Simulation summary

With BLYP, we obtain for ZrIrSi (Pnma) (remark: doubtful: it includes the strain energy of another functional's geometry) a formation energy of -0.95 eV per atom.
Calculations on Nb<sub>6</sub>MnMg (Pm-3) (with the lattice vectors of Nb<sub>6</sub>MnAl) with r2SCAN (remark: doubtful) yield a N(E) within ~0.2 eV of E<sub>F</sub> of 0.584 states/eV per atom.
With PET-MAD-S 1.6 (machine-learned potential), we obtain for RaAs<sub>2</sub>O<sub>6</sub> (P-31m) a lowest zone-centre optic mode frequency (negative when imaginary) of 88.30 cm⁻¹.
With TPSS, we obtain for TiWCo6 (Fm-3m) a formation energy of -0.19 eV per atom.
With PET-OMat-S (machine-learned potential), we obtain for ScPt<sub>5</sub>In<sub>2</sub> (I4/mmm) a lowest zone-centre optic mode frequency (negative when imaginary) of 69.61 cm⁻¹.
With r2SCAN, we obtain for ordered TaPdGe<sub>0.5</sub>Si<sub>0.5</sub> (Pmc2<sub>1</sub>) a volume of 15.3 Å3/atom.
Calculations on InSb<sub>3</sub>S<sub>2</sub>Te<sub>4</sub> (Pm) (+1% equibiaxial strain in (001)) with GW (G₀W₀@HSE06) yield a calculated E<sub>g</sub>^dir of 1.094 eV.
Calculations on Zr3ReAl3Si2 (P-62m) (+3% uniaxial strain along [0001], other dimensions held) with r2SCAN yield a N(E) within ~0.2 eV of E<sub>F</sub> of 0.511 states/eV per atom, an energy relative to the unstrained structure of 11.72 meV per atom and a uniaxial stress (tension positive) of 7.098 GPa.
With MS2, we obtain for YAlPAs (Cm) (remark: doubtful: it includes the strain energy of another functional's geometry) a formation energy of -0.90 eV per atom.
With r2SCAN, we obtain for Fr<sub>2</sub>CuCl<sub>5</sub> (P4/mmm) a formation energy of -1.40 eV per atom.
With r2SCAN, we obtain for ZrIn<sub>6</sub> (Fm-3m) a volume of 25.2 Å3/atom.
With HSEsol, we obtain for ZrTi3Si3Ge (Pm) a calculated E<sub>gap</sub> of 0.00 eV.